DFT results

Crystal  Space group  Case  Theory  Remark  Magnetic moment [μ_B/atom]
Cr1 Ni6 W1  Pmm2  -  r2SCAN  -  0.00
F6 Ga1 K1 Ni1  P312  -  SCAN0  -  0.22
Mn1 Sb2 Y1  P4/nmm  -  r2SCAN  -  0.00
Cu1 O6 Se1 Sr2  I4/m  at the lattice parameters of Sr₂CuTeO₆  LDA  doubtful: the run may have ended in a false, metastable or unconverged electronic or spin state  0.00
manganese ditelluride  R3̄m  (0001) biaxial strain, ε = -0.8%  r2SCAN+rVV10  -  1.05
Fe2 Se4 Sr1  I4/m  (001) biaxial strain, ε = +2.4%  v2-sregTM  -  0.68
monoclinic manganese metagermanate  -  (001)-layered antiferromagnetic order  r2SCAN  -  0.00
Co1 Cu4 In1  F4̄3m  +1.6% biaxial (001) strain at constant perpendicular cell length  r2SCAN  doubtful: the cells may be in different spin or electronic states, so their differences needn't come from the stated change  0.33
Co1 Cu1 Ti1  I4mm  (001) biaxial strain, ε = +2.4%  LDA (VWN)  -  0.11
Co5 Ni3 Pt2  P3m1  -  BEEF-vdW  -  1.15
WCoPt2  P4/mmm  -  r2SCAN  not the ground state  0.55
U3O8  P-31m  -  BEEF-vdW  -  0.18
Ga1 Mn1 Nb1  P6₃/mmc  -  PBEsol  -  0.68
Br1 Mn1 O1  Pmmn  -  LDA  -  1.33
VSeS  R-3m  on the lattice of TaSeS  r2SCAN+D3(BJ)  -  0.35
hexagonal uranium disilicide  -  (101̄0) biaxial strain, ε = +1%  PBEsol+SOC  -  0.35
Al4 Fe3  I4/mmm  -  r2SCAN+rVV10  -  0.82
Cr4InGa  P4/nmm  -  PBEsol  doubtful  0.05
Co1 Ni5 Pd3 Pt1  Pm  (001) biaxial strain, ε = +3%  BEEF-vdW  -  0.66
Ag1 S2 Tm1  R3̄m  at the lattice parameters of KTmS₂  LDA (VWN)  -  0.47
K1 S2 Sm1  R3̄m  -  PBEsol+SOC  -  1.24
cobalt tetraborate  Cmcm  ferromagnetically ordered  PBEsol  -  0.25
C₄H₁₂CuN₂O₄  P2₁/c  at 2 GPa  optB86b-vdW+U  -  0.04
ordered MnGa₀.₂₅Al₀.₇₅  Pmmm  ferromagnetically ordered  WC  -  1.21